Calculated properties

formula  case  method  remark  result
indium gallium oxide (amorphous, 1 In per 1 Ga)  O atom (bonded to 2 In and 1 Ga; 2.98 Å from the defect) at interstitial H (charge -1; as H on metal; nearest metals In at 1.8 Å, Ga at 2.9 Å, Ga at 3.0 Å, Ga at 3.2 Å and Ga at 3.3 Å)  LAK on r2SCAN geometries  such values missed their lab check; a learned potential made the glass; usually not the lowest form at this charge  C_Q (e²qQ/h) of ¹⁷O 4.61 MHz
perovskite-structured PbTiO₃  epitaxial (111) film, misfit strain -2%, P1 symmetry, a ≤ b ≤ c in pseudocubic notation  r2SCAN+rVV10  not checked against measurements; functionals give different space groups; the cell is polar, so this may be a frozen ferroelectric's response; one mode may be slightly unstable  ionic polarization P_ion (nominal charges) 44.2 μC cm⁻²
amorphous In-Ga oxide (In:Ga = 1:5)  Ga atom (bonded to 4 O; 3.65 Å from the defect) at an O vacancy holding one H (charge -1; as H on metal; the missing O was bonded to 1 In and 2 Ga; nearest metals Ga at 1.6 Å, Ga at 2.0 Å, In at 2.2 Å, Ga at 3.3 Å and Ga at 3.3 Å)  DFT (r2SCAN)  such values missed their lab check; a learned potential made the glass; metals trap two of the electrons, and in HSE06 such forms are almost never as stable as charge +1  nuclear quadrupole coupling constant C_Q of ⁷¹Ga 8.0 MHz; quadrupole asymmetry parameter η 0.33
gallium zinc oxide (amorphous, 5 Ga per 1 Zn)  O atom (bonded to 3 Ga; 2.50 Å from the defect) at an O vacancy with one H 2.0 Å away (charge -1; as H on metal; the missing O was bonded to 3 Ga; the metals nearest to the vacant site are Ga at 1.2 Å, Ga at 1.5 Å, Ga at 2.9 Å, Ga at 3.3 Å and Ga at 3.5 Å)  LAK on r2SCAN geometries  such values missed their lab check; a learned potential made the glass; metals trap two of the electrons; includes a lasting rearrangement of the glass; the sign means little, as η is near 1  C_Q (e²qQ/h) of ¹⁷O -4.83 MHz
ZrO₂ in the tetragonal P42/nmc structure with Tm replacing 18.8% of the cations, charge-balanced by vacancies on 4.69% of the O sites  zero stress, one Zr₂₆Tm₆O₆₁ special quasirandom structure (SQS)  DFT-PBEsol  the same calculation in r2SCAN+rVV10 missed its lab check; the polar phase is strongly distorted; nearer to cubic than to tetragonal  relative energy (polar Pca2_1 phase = 0) -64.8 meV per formula unit
gallium zinc oxide (amorphous, 1 Ga per 1 Zn)  Ga atom (bonded to 4 O and 1 H; to 4 O without the defect; 1.77 Å from the defect) at interstitial H (charge -1; as H on metal; nearest metals Zn at 1.6 Å, Ga at 1.8 Å, Zn at 2.4 Å, Ga at 3.0 Å and Zn at 3.1 Å)  LAK on r2SCAN geometries  such values missed their lab check; a learned potential made the glass; usually not the lowest form at this charge  nuclear quadrupole coupling constant C_Q of ⁷¹Ga 8.9 MHz
single interstitial Mn atom in a-HfO₂  averaged over the lowest-energy site in each cell  HSE06 on r2SCAN geometries  not checked against measurements; a learned potential made the glass  (4+/3+) level relative to the valence band maximum 0.84 eV; (3+/2+) level relative to the valence band maximum 1.96 eV
one NO molecule interacting with a free-standing graphene sheet with a ring hexavacancy whose 6 edge atoms are each bonded to one H atom  -  HSE06-D3(BJ) on r2SCAN+rVV10 geometries  r2SCAN+rVV10 missed its lab check on the few such cases measured  physisorption energy (negative if bound) -0.082 eV